r2SCAN gives LiNdGe (P-62m) a density of electronic states at εF of 0.025 per eV per atom.
r2SCAN gives SrNi9P5 (P63/mmc) a density of electronic states at εF of 0.54 per eV per atom.
r2SCAN predicts that LaPd2Sn2 (I4/mmm) has a density of electronic states at εF of 0.51 per eV per atom.
r2SCAN predicts that Mg3In (R-3m) has a density of electronic states at εF of 0.40 per eV per atom.
r2SCAN predicts that BaPdGa4 (Pmma) has a density of electronic states at εF of 0.29 per eV per atom.
r2SCAN gives ordered ScIn0.25Ga0.75 (Pmm2) a density of electronic states at εF of 0.73 per eV per atom.
r2SCAN gives Ti3NiIr2InAl2 (Amm2) a density of electronic states at εF of 0.19 per eV per atom.
r2SCAN gives Ba2HgF8 (Immm) a density of electronic states at εF of 0.56 per eV per atom.
r2SCAN+rVV10 predicts that ordered YTe0.25Se0.75 (Pm-3m) has a density of electronic states at εF of 0.52 per eV per atom.
r2SCAN predicts that Sr3Rh2O7 (I4/mmm) has a density of electronic states at εF of 0.39 per eV per atom.
r2SCAN predicts that La2MgAu4Ga3 (P-4m2) has a density of electronic states at εF of 0.57 per eV per atom.
r2SCAN predicts that NpCoGe (P-1) has a density of electronic states at εF of 0.75 per eV per atom.